DFT results

compound & space group & system & theory & lattice constant a [Å] & lattice constant b [Å] & lattice constant c [Å] & density [g/cm³] & mean distance to the nearest neighbour [Å] & shortest distance from Mo to its first shell of neighbours [Å] \\
\hline
orthorhombic Mo₃ReS₈ & Pmm2, orthorhombic & -2% biaxial strain in the (010) plane & PBE+D3(BJ) & 3.071 & 12.15 & 5.341 & 6.085 & 2.384 & 2.385 \\